## Na2HPO4 (space group P21/c)
r²SCAN results
b-axis electron effective mass: 0.49 m0
electron effective mass at 3° from the a axis: 0.51 m0
electron effective mass me* at 3° from the (001) normal: 0.54 m0

## RbBeScS3 (space group Cmcm)
r²SCAN results
effective electron mass in the a direction: 0.49 m0
me*[001]: 0.97 m0
b-axis electron effective mass: 5.3 m0

## silicon(IV) selenide (space group P4̄m2)
r2SCAN+rVV10 results
me* in the ab plane: 1.4 m0
me*[001]: 0.43 m0

## C₁₃H₂₁NO₄S (space group C2)
r2SCAN+rVV10 results
b-axis electron effective mass: 1.4 m0
electron effective mass me* at 9° from the (001) normal: 1.9 m0
electron effective mass at 9° from the a axis: 2.5 m0

## CuCoF₇ (space group Imma)
r2SCAN+U results
b-axis electron effective mass: 2.0 m0
effective electron mass in the a direction: 2.8 m0
me*[001]: 3.1 m0

## Tl₂PrBiS₄ (space group P2/m)
r2SCAN+rVV10 results
b-axis electron effective mass: 0.19 m0
effective electron mass m*e (∥ [101]): 0.21 m0
me* (5° from [101̄]): 0.75 m0

## Th₃MoN₆ (space group Cmc2₁)
r²SCAN results
me*[001]: 2.3 m0
effective electron mass in the a direction: 3.6 m0
b-axis electron effective mass: 3.8 m0

## In₄SiS₄ (space group Cc)
r2SCAN+rVV10 results
electron effective mass me* at 21° from the (001) normal: 0.58 m0
b-axis electron effective mass: 0.78 m0
effective electron mass m*e (∥ [101̄]): 2.3 m0

## EuYF₅ (space group C2/c)
r²SCAN results
b-axis electron effective mass: 0.82 m0
effective mass of conduction electrons along a direction inclined 8° to the reciprocal lattice vector a*: 0.87 m0
electron effective mass at 8° from the c axis: 1.3 m0

## TiSnF6 (space group C2/c)
r²SCAN results
electron effective mass at 12° from the a axis: 15 m0
electron effective mass me* at 12° from the (001) normal: 34 m0
b-axis electron effective mass: 47 m0

## Cs₂ThBr₂Cl₄ (space group C2/m)
r2SCAN+rVV10 results
me*[001]: 27 m0

## AlHBr₄ (space group C2/c)
r2SCAN+rVV10 results
me* (3° from [101]): 0.71 m0
effective electron mass m*e (∥ [101̄]): 3.2 m0
b-axis electron effective mass: 32 m0

## PbBiFeTiO₆ (space group Imm2)
r2SCAN+U results
b-axis electron effective mass: 0.96 m0
effective electron mass in the a direction: 1.9 m0
me*[001]: 4.4 m0

## RbLiThSe₃ (space group Cmcm)
r2SCAN+rVV10 results
effective electron mass in the a direction: 0.55 m0
b-axis electron effective mass: 1.1 m0
me*[001]: 1.6 m0

## CsCdGaBr₄ (space group P2₁/m)
r2SCAN+rVV10 results
b-axis electron effective mass: 0.63 m0
electron effective mass at 2° from the a axis: 1.1 m0
electron effective mass me* at 2° from the (001) normal: 2.1 m0

## Rb₂NaTiCl₆ (space group Immm)
r2SCAN+U+rVV10 results
effective electron mass in the a direction: 2.1 m0
b-axis electron effective mass: 4.1 m0
me*[001]: 23 m0

## V4O5F7 (space group P1)
r2SCAN+U results
me*[001]: 2.7 m0
me* (14° from [110]): 14 m0
me* (15° from [11̄0]): 20 m0

## RaPbSi₂O₆ (space group Cmcm)
r²SCAN results
effective electron mass in the a direction: 0.62 m0
me*[001]: 0.74 m0
b-axis electron effective mass: 1.4 m0

## BaYF₅ (space group P4/mmm)
r²SCAN results
me* in the ab plane: 0.57 m0
me*[001]: 1.2 m0

## BaCaOsO₆ (space group P312)
r²SCAN results
me* in the ab plane: 1.9 m0
me*[001]: 1.2 m0

## FeO(SO₄) (space group C2/c)
r2SCAN+U results
electron effective mass at 2° from the c axis: 1.3 m0
b-axis electron effective mass: 21 m0
effective mass of conduction electrons along a direction inclined 2° to the reciprocal lattice vector a*: 39 m0

## TlBaUSe4 (space group I4mm)
r2SCAN+rVV10 results
me* in the ab plane: 2.3 m0

## germanium(IV) oxide (space group Ima2)
r²SCAN results
effective electron mass in the a direction: 0.46 m0
me*[001]: 0.52 m0
b-axis electron effective mass: 0.60 m0

## Li₈OsO₆ (space group P1̄)
r²SCAN results
electron effective mass at 5° from the c axis: 8.4 m0
electron effective mass at 6° from the b axis: 26 m0